regular-density glassy SiO2 (structure created by bond switching), reaction Si-O + H2 → Si-H + H-O of one molecule with one Si-O bond, one typical bond, r = 1.61 Å, θ(Si–O–Si) = 146°, nearest neighbors of attacked Si: 4 O, of leaving O: 2 Si / PBE0-D3(BJ) on r2SCAN+rVV10 geometries (remark: not checked against measurements; the glass is a bond-switching model) / pre-reactive complex energy relative to the separated reactants (free molecule and empty glass) 0.06 eV
amorphous indium gallium oxide with an atomic In:Ga ratio of 2:1, 14 O atoms (those within 4 Å of the defect) at an O vacancy (charge 0; the missing O was bonded to 1 In and 2 Ga; nearest metals Ga at 1.7 Å, Ga at 2.0 Å, In at 2.4 Å, In at 2.9 Å and Ga at 3.7 Å) / r2SCAN (remark: not checked against measurements; a learned potential made the glass; it may ionize in a larger cell) / mean initial-state ΔE_B(O 1s) relative to the same atoms with no defect 0.09 eV
GaAlSb2 (P-4m2), Mo incorporated on the Ga sublattice, chemically ordered alloy / HSE06 / closest molybdenum–antimony distance, charge state +1 2.67 angstrom / displacement of Mo from the lattice site in charge state +1 0.06 angstrom / closest molybdenum–antimony distance, charge state 0 2.70 angstrom / displacement of Mo from the lattice site in charge state 0 0.14 angstrom / closest molybdenum–antimony distance, charge state -1 2.72 angstrom / displacement of Mo from the lattice site in charge state -1 0.05 angstrom
4-atom Nb cluster on the Ir(111) surface, putative global minimum, unreacted with the surface / r2SCAN+rVV10 (remark: this method missed its lab check) / energy per atom to break the cluster up completely into isolated adatoms on the surface -0.36 eV / dissociation energy for loss of one atom as an isolated adatom -0.38 eV / energy per atom above the bulk-metal reference 0.04 eV / E_bind per atom, free-atom reference (positive = stable) 6.72 eV / splitting energy into 2-atom + 2-atom adsorbed clusters -0.38 eV
ferroelectric orthorhombic hafnium oxide, complex formed by N incorporated on the O sublattice and Ta incorporated on the Hf sublattice, charge +1, spin 1/2, on the O site with 3 Hf at a mean 2.10 Å, about C1 symmetry, nucleus: Ta with 1 N at 2.00 Å and 6 O at 2.02 to 2.15 Å, part of the defect, 2.0 Å from the atom with the most spin / PBEsol on HSE06 geometries (remark: the electron may be partly the host's own) / Voronoi spin population of the atom -0.007 electrons
bare (100)-oriented TiN surface, ordered monolayer of the amine C4H11N (R-NH2 → RNH2*, R = butyl), 3.2 molecules/nm², 2 per cell / optB88-vdW on rev-vdW-DF2 geometries (remark: this kind of calculation missed its lab check; such changes were mostly too negative; noisy by about 0.05 eV; its size may be too small, as electrons can leak through the layer) / work function change upon coating -1.43 eV
aluminum nitride, complex formed by O incorporated on the N sublattice and O incorporated on the N sublattice, charge -1, spin 1/2, about C1 symmetry, nucleus: O with 3 Al at 1.79 to 1.85 Å, part of the defect, 3.8 Å from the atom with the most spin / HSE06 (remark: this charge is never the stable one; rough, as it's sensitive to the k-mesh) / ¹⁷O principal hyperfine coupling constant (smallest in magnitude) -5.96 MHz / ¹⁷O principal hyperfine coupling constant (middle by magnitude) -6.01 MHz / principal component of A(¹⁷O) with the largest absolute value -6.39 MHz / core-polarisation term of the isotropic ¹⁷O HFCC -0.13 MHz
α-Al2O3(0001) bearing 15.3 bridging OH per nm² (hydroxylated), reaction O-H* + Al2Me6 → O-Al2Me5* + CH4 (first ligand exchange), 1.37 nm² supercell / transition-state theory on r2SCAN+rVV10 (remark: this method missed its lab check on barriers; a lower path may exist) / base-10 log of the elementary-step rate constant, in s⁻¹, from the adsorbed initial state at 100 °C 3.7 / base-10 log of the elementary-step rate constant, in s⁻¹, from the adsorbed initial state at 200 °C 5.7 / base-10 log of the elementary-step rate constant, in s⁻¹, from the adsorbed initial state at 300 °C 7.0 / base-10 log of the elementary-step rate constant, in s⁻¹, from the adsorbed initial state at 400 °C 8.0
intermediate IM2 in the attack of HF on Si(OH)3-OSi(OH)3 (a molecular model of SiO2) leading to Si–O cleavage in water, 2 further explicit waters, etchant at 1 mol/L, associative path; at this point: adduct / ωB97M-V/SMD//B3LYP-D4 / WBI of the Si–O bond to the leaving group 0.33 / IAO charge on the central Si atom 1.94 e / IAO charge on the leaving O -0.86 e / WBI of the newly formed Si–F bond 0.54
hydrogenated amorphous silicon carbide (SiC:H) with 42% H (modelled as Si40C44H60), reaction Si-Si + HBr → Si-Br + H-Si of one molecule with one Si-Si bond, mean over 3 typical bonds / PBE0-D3(BJ) on r2SCAN+rVV10 geometries (remark: the same calculation in r2SCAN+rVV10 missed its lab check on reaction energies; the glass is a bond-switching model; many such bonds gave no path) / reaction energy ΔE referenced to the isolated molecule and the bare glass, negative if favorable 0.38 eV
germanium, complex formed by an Al substitutional and a N substitutional, lowest-energy structure taken separately for each charge / HSE06 / (0/-2) charge transition level above the VBM at -1.5% hydrostatic volume change 0.528 eV / (0/-2) charge transition level above the VBM at +1.5% hydrostatic volume change 0.473 eV / charge transition level ε(0/-2) relative to the VBM at +2% biaxial strain in the (001) plane, most favorable defect orientation 0.247 eV / CTL (0/-2) from the valence band edge at -1% strain, [110] uniaxial loading, most favourable orientation 0.412 eV / CTL (0/-2) from the valence band edge at +1% strain, [110] uniaxial loading, most favourable orientation 0.406 eV
CH3CH2I(ads) → CH3CHI(ads) + H(ads) on Rh(111) at a CH2CHCH2 precoverage of 3.0 nm⁻², surface cell area 1.01 nm² / harmonic transition-state theory on r2SCAN+rVV10//rev-vdW-DF2 (remark: the same calculation in rev-vdW-DF2 missed its lab check on clean surfaces' barriers; the layer rearranges into a higher form than its reference, and a lower one may exist; an adsorbed state may be short-lived; the barrier may be too high, as the path starts above the reactants' lowest state; the slab's lower magnetic state isn't used) / log10 of the reverse rate constant in s⁻¹ at 300 °C, per site at unit coverages 6.4
bixbyite indium oxide (Ia-3), N incorporated on the O sublattice, μ_tot(q = 0) = 1 μB, μ_tot(q = -1) = 0 μB / DD-r2SCAN (remark: the host also self-traps holes; such values missed their lab check) / emission FWHM at 0 K for hole capture in charge state -1 0.45 eV
self-trapped holes (a peroxide at charge +2) in amorphous Ga-Zn oxide (Ga:Zn = 1:5), on atoms within a few Å of an O site at the valence band maximum, originally bonded to Ga at 1.89 Å, Zn at 2.02 Å, Zn at 2.08 Å and Zn at 2.16 Å, Fermi level at the CBM, relative to the perfect film / r2SCAN (remark: a learned potential made the glass; not checked against measurements, and a related check on crystals missed; a single hole may be bound too weakly; one site in one model; includes a lasting rearrangement of the glass; a lower form of another sort isn't counted; the holes would rather be in the valence band) / energy of formation for charge state +1 1.98 eV
cobalt disilicide (Fm-3m), substrate-free layer, 1.24 nm thick, parallel to the (100) plane, 9 atomic layers, Si-terminated on both sides, ordered O adlayer of 7.1 atoms/nm² on the top surface, T = 300 K, transport along [011], projected onto atomic spheres / r2SCAN (remark: magnetic here, unlike the bulk, perhaps spuriously) / ballistic conductance projected onto layer 6 from the top (Co), normalised to the total 17.8 % / ballistic conductance projected onto layer 7 from the top (Si), normalised to the total 5.1 % / ballistic conductance projected onto layer 8 from the top (Co), normalised to the total 27.2 % / ballistic conductance projected onto layer 9 from the top (Si), normalised to the total 13.9 %
anatase TiO2 (I41/amd), N on O's site, net spin 1 μB at charge 0 and 0 μB at charge -1 / HSE06 (remark: one charge is never the lowest (negative U); such energies were too low in their lab check) / E_em^vert (e⁻ capture, initial q = 0) 0.79 eV / vertical electron photoionization energy of the defect in charge state -1 3.09 eV